Simulation summary

With DFT-PBEsol, we obtain for MgNiN [P4/mmm] a calculated energy band gap of 0.00 eV.

Calculations on rhombohedral holmium oxide fluoride(10-11) surface (9.7 Å thick layer) with MACE-MPA-0+D3(BJ) (machine-learned potential) yield a surface energy σ of 1.58 J m⁻².

Calculations on the (100) surface of CaInO2Cl [C2/m] (10.8 Å film) with DFT-HSE06 yield a calculated energy band gap of 3.33 eV.

Calculations on LaCrF6(001) surface [Fm-3m] (8.4 Å thick layer) with DFT-HSE06 yield an E_vac − E_CBM of 3.24 eV.

Calculations on K incorporated on the La sublattice (15-fold site) in La3Cu [Pnma] (1 of 24 replaced) with DFT-r2SCAN yield a density of states N(E) averaged over approximately EF ± 0.4 eV of 1.188 states/eV per atom.

Calculations on HfNb2CN2 [I4mm] with DFT-r2SCAN yield a density of states N(E) averaged over approximately EF ± 0.4 eV of 0.277 states/eV per atom.

Calculations on Ag2SiSe3(100) surface [Cmc21] (6.0 Å thick layer) with DFT-r2SCAN yield a surface energy σ of 0.16 J m⁻².

Calculations on Ti3Cu4Al2 [P-3m1] with DFT-r2SCAN yield a calculated energy band gap of 0.00 eV.

Calculations on Sn substituting for Al (next to 1 As and 3 P) in In2Al2P3As [P3m1] (1 in 8) with DFT-HSE06 (remark: doubtful) yield a calculated largest energy gap near the Fermi level of 0.683 eV, a total spin moment ms of the cell of 0.500 Bohr magnetons and a largest atomic spin magnetic moment of 0.101 Bohr magnetons.

With r²SCAN+D3(BJ)-ATM, we obtain for Sc2InAl2N5(010) surface [Imm2] (4.4 Å thick layer) an ionization potential of 4.24 eV.

With DFT-HSE06, we obtain for the (10-10) surface of LuCuAl [P-62m] (6.0 Å film) (remark: doubtful: it includes the strain energy of another functional's geometry) a surface energy σ of 1.65 J m⁻².

Calculations on the (101) surface of Au4Cu [I4/mmm] (11.3 Å film) with DFT (LDA) (remark: doubtful: it includes the strain energy of another functional's geometry) yield a surface energy σ of 1.83 J m⁻². In the lab, Cu0.2Au0.8 (alloy) shows a mean surface energy of 1.14 J/m² (1123 K).